Simulation summary

| formula | symmetry | system | functional | remark | result |
|---|---|---|---|---|---|
| rhombohedral AuPd₄ intermetallic | R3̄m, rhombohedral | constrained to the AuAg₄ lattice | DFT-PBEsol | - | electronic DOS in a window of about ±0.2 eV centered on the Fermi energy 1.864 states/eV per atom |
| orthorhombic MnFeCo₂Ni₄ intermetallic | Pmm2, orthorhombic | - | PET-OMat-S (machine-learned potential) | without LO-TO splitting | highest optical phonon frequency at Γ 281 cm⁻¹ |
| monoclinic TiSi₂O₆ | C2, monoclinic | (100)-plane biaxial strain: -1% | DFT (r2SCAN) | - | theoretical Eg 4.8 eV |
| tetragonal MnFe₃Pd₂Ni₂ intermetallic | P4mm, tetragonal | - | PET-OMat-S (machine-learned potential) | - | V/N 13 Å3/atom |
| InNbO4 | Cmmm | +1.2% biaxial strain in the (010) plane | HSE06@PBE | - | theoretical Eg 4.0 eV |
| cubic ordered Sn₀.₅Si₀.₅O₂ | F4̄3m, cubic | - | DFT-PBEsol | - | V/N 22 Å3/atom |
| trigonal gallium scandium nitride Ga₂ScN₃ | P3m1, trigonal | - | DFT-PBEsol | - | density 5.087 g/cm3; mean nearest-neighbour (NN) spacing 1.969 angstrom; a 3.259 angstrom; unit-cell edge length c 8.037 angstrom; average of the 4 shortest interatomic distances from the Sc site 2.054 angstrom |
| cubic BaCd intermetallic | Pm3̄m, cubic | - | DFT (r2SCAN) | without LO-TO splitting | highest optical phonon frequency at Γ 85 cm⁻¹ |